Calculated properties

Formula; Space group; Case; Method; Remark; Result
formation of HF and Si(OH)(OSiH3)3 from SiF(OSiH3)3 and H2O in aqueous solution; -; undissociated molecules at 1 mol/L in pure water, no explicit solvent; r²SCAN-D4/SMD//B3LYP-D4; "checked against only a few measurements; the continuum hydrates HF too weakly"; Gibbs energy of reaction at 25 °C 34.5 kJ/mol
a-SiO2 with CH3 bonded to surface Si at 4.1 groups/nm²; -; "C atom (in C7H6O; bonded to H and 2 C; one of 5 alike) of reacted benzaldehyde (turned into C8H9O (with CH3 from the slab, on Si)), coverage 0.69 per nm²"; HSE06 ΔSCF on r²SCAN+rVV10 geometries; "its lab check passed, but had no case like this; one small patch, and a learned potential made the glass; other products may be lower"; core-level C 1s binding energy (from the vacuum level of the adsorbate-free surface, calibrated to one measured line) 289.17 eV
Cl-loss channel forming SnBr2⁻ in DEA to gaseous SnClBr2; -; -; CCSD(T)//ωB97X-D3(BJ); not checked against measurements; thermochemical threshold energy at 0 K 0.15 eV
ZrB2; P6/mmm; AlB2-type structure, in shear on (0001) along [2-1-10], other stresses relaxed; RPBE; past the first instability in r2SCAN; "true shear stress (at 24.5% shear strain) 39.0 GPa; true shear stress (at 28% shear strain) 39.5 GPa; true shear stress (at 31.5% shear strain) 38.7 GPa"
isolated neutral Sr–La diatomic system; -; lowest electronic state found, spin-unrestricted; scalar-relativistic r²SCAN; spin-contaminated, so the true ground state's may differ; "net number of unpaired spins (2.4 Å apart) 3; net number of unpaired spins (2.6 Å apart) 3; net number of unpaired spins (2.8 Å apart) 3; net number of unpaired spins (3 Å apart) 3"
dissociation of adsorbed SiI2N(CH3)2 into adsorbed SiIN(CH3)2 and adsorbed I on the Si-terminated (021) surface of C49-TiSi2 (indexed with a < c < b); -; -; harmonic transition-state theory on rev-vdW-DF2; this method missed its lab check on barriers; "log10 of the forward rate constant in s⁻¹ (200 °C) 10.4; log10 of the forward rate constant in s⁻¹ (300 °C) 10.8; log10 of the forward rate constant in s⁻¹ (400 °C) 11.1; log10 of the backward rate constant in s⁻¹ (300 °C, per site at unit coverages) 4.8"
isolated neutral C–W diatomic system; -; lowest electronic state found, head-on collision, by centre-of-mass energy; scalar-relativistic MP2; not checked against measurements; "distance of closest approach (at 300 eV) 0.638 Å; distance of closest approach (at 1000 eV) 0.4383 Å; distance of closest approach (at 3000 eV) 0.2916 Å"
gas-phase reaction P(SH)3 → P(SH)2 + SH; -; -; ωB97M(2)//PBE0-D3(BJ); not checked against measurements; bond dissociation enthalpy at 298 K 257.9 kJ/mol